* Ni4TlPb4Bi8 in Pm: r2SCAN net spin moment 0.0 μ_B/atom
* ZrIr₂Zn in Cmcm: r2SCAN net spin moment 0.0 μ_B/atom
* ZnBeSe₂ in Pm: the study of doping limits (r2SCAN, against HSE06's band edges) n-type Fermi-level pinning position below the conduction band edge 0.87 eV
* Ba₂ZnS₃ in Pnma: r2SCAN theoretical density 4.49 g/cm^3, energy relative to competing phases -16 meV/atom, cohesive energy (E_coh) 4.36 eV atom⁻¹; vs experimental value: density 4.52 g/cm³ (orthorhombic, calculated from lattice parameters)
* WMnIr₆ in P6̄m2: r2SCAN atomic volume 14 Å³ per atom
* ordered Zr₂W₁.₅Mo₁.₅Re in C2/m: r2SCAN compression modulus 224 GPa
* Ca₂La₂NiO₇ in C2: HSE06 computed E_g 3.0 eV
* Gd₃GaO₆ in Cmc2₁: r2SCAN enthalpy of formation -3.3 eV atom⁻¹
* Ca15GeSi16N32 in P1: derived from HSE06, and from the study of self-trapping (r2SCAN+rVV10, with the carrier's self-interaction removed), with any spin-orbit correction computed E_g (incl. any SOC shift) − STH level depth 2.31 eV
* TiTa₂Sn in P4/nmm: r2SCAN atomic volume 19 Å³ per atom
* Sr₂CuVO₆ in Fm3̄m, neutral O vacancy, under oxygen-rich conditions: r2SCAN formation energy 0.6 eV
* Ac₄C₉ in I4̄3d: HSE06 computed direct band gap 1.01 eV
* Mg₂Sn₇Te₁₀ in P3̄m1: r2SCAN net spin moment 0.0 μ_B/atom
* Sc2TaN2 in P4/nmm: r2SCAN theoretical density 7.59 g/cm^3, energy relative to competing phases 105 meV/atom, cohesive energy (E_coh) 6.76 eV atom⁻¹, electronic density of states at the Fermi level N(E_F) 0.46 per eV per atom
* TiV₄O₁₂ in R3̄: r2SCAN theoretical density 2.80 g/cm^3, energy relative to competing phases 24 meV/atom, cohesive energy (E_coh) 5.99 eV atom⁻¹
* W₂₇C₂₆O in P6̄m2, spin polarisation off: r2SCAN theoretical density 15.63 g/cm^3, cohesive energy (E_coh) 7.92 eV atom⁻¹, electronic density of states at the Fermi level N(E_F) 0.085 per eV per atom